{"formula": "NaCr2O4", "sg": "Imma", "xc": "r2SCAN+U", "largest atomic magnetic moment [Bohr magnetons]": 2.37, "saturation magnetisation μ_0M_s [T]": 0.76, "unsigned degree of spin polarisation at EF [%]": 100, "lowest energy among non-FM spin configurations, referenced to FM [meV per magnetic atom]": 12.9}